Within DFT (r2SCAN), EuB2H6 (C2/m) is found to have a site moments (Eu) of 6.76 μB. Within DFT (r2SCAN), Rb6PaO6 (R-3) is found to have a site moments (Pa) of 0.06 μB and a site moments (O) of 0.15 μB. Within DFT (r2SCAN), VNaP2S6 (Fdd2) is found to have a site moments (V) of 1.73 μB. NaMoSiO5 (C2/c) was studied in r²SCAN+U, where its site moments (Mo) equals 0.56 μB. Within DFT (r2SCAN), Cs3AmSb2O6 (P-3m1) is found to have a site moments (Am) of 5.46 μB. Within r²SCAN+U+rVV10, Ni2LiBr6 (C2/m) is found to have a site moments (Ni) of 1.54 μB. AgNi4Y (F-43m) was studied in DFT (r2SCAN), where its site moments (Y) equals -0.06 μB and its site moments (Ni) equals 0.42 μB. Within r²SCAN+U, Sr2Cu3O4Br2 (I4/mmm) is found to have a site moments (O) of 0.08 μB.